1. N_O defect near the interface between amorphous HfO2 and the amorphous InGaZn4O7 beneath it, mixed Hf/In/Zn coordination (1/1/2), 0.8 Å inside a-InGaZn4O7 from interface 2: HISS (remark: one site in one model; shallow levels aren't counted; includes a wider rearrangement of the stack; a more oxidized form may be more stable) equilibrium charge state for EF = E_VBM of a-InGaZn4O7 5 e, q at EF = E_CBM of amorphous InGaZn4O7 -1 e